In2NP in R3m, neutral vacancy on the phosphorus sublattice, supercell size: 28 atoms, reference: pure elements by r2SCAN => E_f 0.7 eV
(001) zinc diphosphide surface in P41212, 4.6 Å thin film by PW91 => conduction band minimum below the vacuum level 3.5 eV
(110) Ag2Cu2Al surface in I4mm, 6.3 Å thin film by PBEsol => DOS within ~0.2 eV of E_F 0.371 states/eV per atom
TiAl2 in Cmmm, (010) surface, 12.0 Å film by PBE => DOS within ~0.2 eV of E_F 0.449 states/eV per atom
ScIn3O6 in R3, neutral Sc interstitial, 30-atom cell, from the pure elements by PBE => E_f 0.1 eV
(10-10) Mg3SeTe2 surface in P63mc, 7.8 Å thin film by HSE06@PBE => conduction band minimum below the vacuum level 3.2 eV
GaAl5N6 in Cm, substitutional oxygen impurity at the nitrogen site (site 2 of 6), 1 in every 18 substituted by SevenNet-l3i5 (machine-learned potential) => ΔE_sub -1.3 eV
Cd2HgSTe2 in Imm2, (010) surface, 6.7 Å film by r2SCAN => average nearest-neighbor distance 2.664 Å, extent of the slab's atomic coordinates along the surface normal 5.070 Å, shortest interatomic contact 2.529 Å
Rb2BrI in P4/mmm, (110) surface, 7.1 Å film by HSE06@PBE => conduction band minimum below the vacuum level 1.4 eV
Sb2SeSI2 in Pmc21 by r2SCAN+rVV10 (remark: doubtful) => directionally averaged hole effective mass (harmonic mean) 0.811 m_0
Y6Tl2SiC in Fm-3m by r2SCAN (remark: doubtful: it includes the strain energy of another functional's geometry) => formation enthalpy -0.5 eV/atom
(11-20) O3-NaTiO2 surface, 7.5 Å thin film by PBE => DOS within ~0.2 eV of E_F 0.413 states/eV per atom
Cs2MgZnF6 in Fm-3m by LDA => theoretical largest energy gap near the Fermi level 5.269 eV, theoretical energy gap between occupied and unoccupied states 5.269 eV
(10-10) Sc2Pb surface in P63/mmc, 13.3 Å thin film by SevenNet-0 (machine-learned potential) => E_surf 1.0 J/m2
(001) rock-salt lead(II) selenide surface, 18.6 Å thin film by SCAN => theoretical band gap E_g 1.1 eV [observed: bulk PbSe (halite, Fm-3m): band gap 0.27 eV]
B1 scandium mononitride by LDA => Poisson's ratio (Voigt–Reuss–Hill average) 0.190, v_L (polycrystal) 10.17 km/s, transverse sound velocity v_t of the polycrystalline aggregate 6.293 km/s, Debye temperature (elastic) 931.9 K [observed: Debye temperature 721 K]
(100) Zn3S2Se surface in Imm2, 7.6 Å thin film by HSE06@PBE => theoretical minimum direct energy gap 3.567 eV
(100) YCo2Ge2 surface in I4/mmm, 3.9 Å thin film by PBEsol => DOS within ~0.2 eV of E_F 0.960 states/eV per atom
(11-20) Al2NP surface in R3m, 3.5 Å thin film by PBE => E_surf 0.4 J/m2
ordered Hg0.25Zn0.75S in P-4m2, (001) biaxial strain ε_∥ = +1.2%, ordered-cell indexing by PBEsol => unit-cell parameter a 3.903 Å, unit-cell parameter c 10.91 Å
Cd2Hg3Te5 in R3m by PET-OMat-S+D3(BJ) (machine-learned potential) => formation enthalpy -0.2 eV/atom
SrPbTi2O6 in Pmm2, neutral O vacancy (site 1 of 4), 30-atom cell by PBE => mean radial displacement of the defect's first coordination shell (positive outward) 0.078 Å, maximum atomic displacement in the host lattice 0.101 Å
WMoCuAl5 in Cmmm, neutral molybdenum on the tungsten site, (110) biaxial strain ε = +1.5% (indexed on the ordered crystal's axes), 32 atoms per cell, elemental reference states by PET-OMat-S (machine-learned potential) => E_f -0.5 eV
(100) ordered Zr0.8Ti0.2C surface in C2/m, 14.2 Å thin film by PBE => E_surf 3.6 J/m2